crystal, space group, system, measured, theory, remark, calculated band-gap energy [eV]
Cr2F8MnZn (100) surface, C2/m, 10.2 Å thin film, -, HSE06, not the ground state, 0.93
BeSb2Sn (110) surface, I-42d, 19.2 Å thin film, -, r2SCAN+D3(BJ), doubtful: the gap is so narrow that the bands may be crossed or inverted, 0.13
AsIn2Pd3 (010) surface, Cmc21, 10.2 Å thin film, -, PBEsol, -, 0.00
GeO8Sc4 (100) surface, C2/m, 5.0 Å thin film, -, LDA, -, 2.81
BaO8TiV2 (10-10) surface, P-3m1, 4.8 Å thin film, -, vdW-DF3-opt1, -, 0.16
CrIr5, -, "thin film exposing the (10-10) face, ~12 Å thick ({11-20} of the parent hexagonal lattice)", -, LDA, -, 0.00
At3La, Cmcm, "two-dimensional structure, 1L", -, HSE06+D3(BJ), -, 2.60
NbPdSi (110) surface, Pnma, 6.5 Å thin film, -, PBEsol, -, 0.00
LaAu3Al3, -, "(100) film, about 9 Å thick (on the ordered crystal's own axes), with In for the outermost Al", -, HSE06, -, 0.00
RbIrPoO6, P312, "(11-20) surface, 5.5 Å film", -, r2SCAN+rVV10, -, 0.00
CoMoNi2Si5 (100) surface, I-4m2, 7.5 Å thin film, -, vdW-DF2, -, 0.00
Gd2Te3 (100) surface, Pnma, 11.9 Å thin film, -, HISS, -, 1.17
O4WY (010) surface, C2/c, 10.9 Å thin film, -, PBEsol, -, 0.00
half-Heusler MgPdSb (110) surface, F-43m, 6.6 Å thin film, -, HSE06, -, 0.00
CuS2, R-3m, "(11-20) surface, 12.7 Å film", "bulk CuS2 (pyrite, Pa-3): band gap = 0 eV (a metal, no gap)", HSE06, -, 0.00
K2LaO6At, Fm-3m, -, -, HSE06, -, 2.66
AuK5P2 (11-20) surface, R-3m, 13.9 Å thin film, -, HSE06, -, 0.59
AuCaGeY (110) surface, F-43m, 7.5 Å thin film, -, HSE06, -, 0.00
La4SbSe2S, Imma, "(110) surface, 15.2 Å film", -, LDA, -, 0.00
AgGaS2O8, C2/m, -, -, TASK, -, 4.48
IrPZr (100) surface, Pnma, 16.2 Å thin film, -, HSE06, -, 0.00
K5P2Rb (11-20) surface, P3m1, 5.7 Å thin film, -, vdW-DF-cx, -, 0.40
CdPbSe3Sn, C2, -, -, HSE06, -, 0.34
H3NaO3Zn (110) surface, P42bc, 7.6 Å thin film, -, MS-PBEl, -, 3.64
MgPd6Sc, P4/mmm, -, -, HSE06, -, 0.00
SiN2, Pa-3, "(110) surface, 4.7 Å film", -, PBEsol, -, 0.00
Co3Pt5, P4/mmm, -, -, HSEsol, -, 0.00
FeSi2 (110) surface, Fm-3m, 7.6 Å thin film, "bulk FeSi2 (orthorhombic β, Cmce): band gap = 0.85 eV (298 K, direct)", PBEsol, -, 0.00
PdPtZn4, C2/m, -, -, PBEsol, -, 0.00
Cl2IRbSn, P-1, -, -, r2SCAN, -, 2.38
La4O4S3Se, Cm, -, -, PBEsol, -, 1.00
PbTe2Zn, P3m1, -, -, LDA, -, 0.00